DFT results

RPBE gives Co on the Sc site (Co_Sc) in L12 scandium trialuminide [Pm3̄m] (remark: not checked against measurements) a slope of the formation energy with tensile strain under uniaxial stress along [100] (maximum over orientations) of 44 meV/%.